## intermetallic Li$_{3}$Zn [I4/mmm], at the lattice parameters of Pd$_{3}$Zn
DFT-r2SCAN results
frequency of the lowest Γ-point optical mode (negative values denote imaginary frequencies): 192.8 1/cm

## MgZnSe2 [I-42d]
PET-OMAD-S (machine-learned potential) results
E$_{f}$: -0.93 eV atom⁻¹

## SrHg3Ga [I4mm], -0.75% uniaxial strain along [100]
DFT-PBEsol results
frequency of the lowest Γ-point optical mode (negative values denote imaginary frequencies): 25.64 1/cm

## LuAuOS [Cmme]
DFT-PBEsol results
remark: without LO-TO splitting
maximum zone-center phonon frequency (no LO-TO splitting): 521 1/cm

## PbMg$_{2}$S$_{2}$Se [Cmc2$_{1}$]
DFT-HSE06 results
calculated bandgap: 2.57 eV

## intermetallic AgCu$_{2}$AuSn$_{2}$ [I4mm], [110], [001] shear strain component = +5.4%
PBEsol+D3 results
density of states within about 0.2 eV of the Fermi energy: 0.315 states/eV per atom

## Ba2N2Cl [C2/c]
DFT-r2SCAN results
atomic volume: 23.7 A^3/atom

## ordered Sn$_{0.25}$Ge$_{0.75}$Se$_{0.25}$Te$_{0.75}$ [Pm], biaxially strained by -1% in the (001) plane
r2SCAN+rVV10 results
longest Ge bond length in the first coordination shell: 2.799 angstrom
strain perpendicular to the (001) plane: 0.401 %

## intermetallic TiCuGaAl [Pmmm]
HSE12s results
density of states within about 0.2 eV of the Fermi energy: 0.316 states/eV per atom
mean Fermi speed: 6.139 10⁵ m/s

## gallium antimonide (GaSb), biaxially strained by -2% in the (001) plane
DFT-r2SCAN results
frequency of the lowest Γ-point optical mode (negative values denote imaginary frequencies): 228.8 1/cm
average κ$_{L}$ at 300 K: 38.40 W/m·K
κ$_{L}$ perpendicular to c at 300 K: 38.01 W/m·K
κ$_{L}$,c(300 K): 39.17 W/m·K
κ$_{l}$,avg (300 K, no isotope scattering): 39.48 W/m·K
experiment: GaSb (F-43m): thermal conductivity = 36 W/(m K) (1.5e+17 carriers per cm³, 300 K, p-type); unstrained GaSb (cubic, F-43m): thermal conductivity = 0.33 W/(cm K) (300 K)

## intermetallic ZrIn$_{3}$ [I4/mmm], biaxially strained by +2.4% in the (001) plane
DFT-r2SCAN results
unit cell dimension a: 4.357 angstrom
length of lattice vector c: 9.738 angstrom
density: 7.826 g/cm3
mean NN distance: 3.081 angstrom
shortest center-to-vertex distance in the In coordination polyhedron: 3.081 angstrom
longest In bond length in the first coordination shell: 3.267 angstrom
experiment: unstrained ZrIn3 (D022, I4/mmm): a = 4.238, c = 9.786 Å

## CuAl$_{3}$As$_{2}$S$_{2}$ [P$\bar{4}$m2]
DFT-PBEsol results
atomic volume: 20.3 A^3/atom